## tetragonal LuNi2Si2 (space group I4/mmm, No. 139)
GGA-PBEsol results
lowest optical phonon at the zone centre (negative if imaginary): 139.5 cm⁻¹